Simulation summary

According to PBE+D3(BJ), WMoS2Se2 (space group P-6m2) ((0001)-plane biaxial strain: +1%) has an E_strained − E_unstrained of 2.838 meV atom⁻¹ and a mean in-plane stress σ_∥ (positive = tensile) of 2.529 GPa.
According to PET-OMat-S+D3(BJ) (machine-learned potential), InAl2N3 (space group Cm) ((100)-plane biaxial strain: -1.6%) has an E_strained − E_unstrained of 6.096 meV atom⁻¹ and a mean in-plane stress σ_∥ (positive = tensile) of -5.199 GPa.
At the PET-OMat-S (machine-learned potential) level, Pb2HfTiO6 (space group I4/m) ((001)-plane biaxial strain: -2.25%) shows an E_strained − E_unstrained of 11.91 meV atom⁻¹ and a mean in-plane stress σ_∥ (positive = tensile) of -6.505 GPa.
According to DFT-PBEsol, B1 CsCl (uniaxial [111] strain of -0.5%) has an E_strained − E_unstrained of 0.051 meV atom⁻¹ and a σ (uniaxial, tension positive) of -0.051 GPa.
According to LAK, Mg2AsCl (space group R3m) ((0001)-plane biaxial strain: -3%) has an E_strained − E_unstrained of 15.72 meV atom⁻¹ and a mean in-plane stress σ_∥ (positive = tensile) of -3.184 GPa.
At the r2SCAN+D3(BJ) level, SnPtSe4 (space group P2/m) ((100)-plane biaxial strain: +1%) shows an E_strained − E_unstrained of 2.142 meV atom⁻¹ and a mean in-plane stress σ_∥ (positive = tensile) of 1.450 GPa.
According to SevenNet-l3i5 (machine-learned potential), MgCdZn2O4 (space group Pm) ((001)-plane biaxial strain: -0.8%) has an E_strained − E_unstrained of 0.778 meV atom⁻¹ and a mean in-plane stress σ_∥ (positive = tensile) of -1.154 GPa.
According to MACE-MPA-0 (machine-learned potential), Ni3Sn2Bi2 (space group Cm) ((010)-plane biaxial strain: -3%, cell clamped out of plane) has an E_strained − E_unstrained of 21.84 meV atom⁻¹ and a mean in-plane stress σ_∥ (positive = tensile) of -6.519 GPa.
At the DFT-PBE level, CuInSe2 (space group Pmn21) ((010)-plane biaxial strain: +2%) shows an E_strained − E_unstrained of 5.416 meV atom⁻¹ and a mean in-plane stress σ_∥ (positive = tensile) of 1.730 GPa.
At the PET-OMAD-S (machine-learned potential) level, HgInGaTe4 (space group I-4) (+1.5% biaxial strain in the (001) plane) shows an E_strained − E_unstrained of 1.195 meV atom⁻¹ and a mean in-plane stress σ_∥ (positive = tensile) of 0.384 GPa.
According to DFT-PBE, SnGe5Se2Te4 (space group Cm) (-2% uniaxial strain along [001]) has an E_strained − E_unstrained of 3.104 meV atom⁻¹ and a σ (uniaxial, tension positive) of -1.871 GPa.
At the DFT-PBE level, β-GaAlO3 (space group C2/m) ((010)-plane biaxial strain: +3.6%, cell clamped out of plane) shows an E_strained − E_unstrained of 31.16 meV atom⁻¹ and a mean in-plane stress σ_∥ (positive = tensile) of 12.28 GPa.
At the CHGNet 0.3.0 (machine-learned potential) level, TiWO4 (space group Cmmm) ((001)-plane biaxial strain: +2.4%, cell clamped out of plane) (remark: doubtful: it relaxed to a cell whose proportions differ from the given one's by over 8%) shows an E_strained − E_unstrained of 9.677 meV atom⁻¹ and a mean in-plane stress σ_∥ (positive = tensile) of 6.197 GPa.
According to RPBE+D3, GeSi3O8 (space group Immm) (+2.25% biaxial strain in the (001) plane) has an E_strained − E_unstrained of 18.14 meV atom⁻¹ and a mean in-plane stress σ_∥ (positive = tensile) of 15.59 GPa.
At the PET-OMat-S (machine-learned potential) level, ScInAlN3 (space group I4mm) ((001)-plane biaxial strain: +1.5%, cell clamped out of plane) shows an E_strained − E_unstrained of 6.221 meV atom⁻¹ and a mean in-plane stress σ_∥ (positive = tensile) of 5.654 GPa.
At the MACE-MPA-0 (machine-learned potential) level, SnSi3Ge4 (space group Amm2) ((010)-plane biaxial strain: +1.2%) shows an E_strained − E_unstrained of 2.462 meV atom⁻¹ and a mean in-plane stress σ_∥ (positive = tensile) of 1.379 GPa.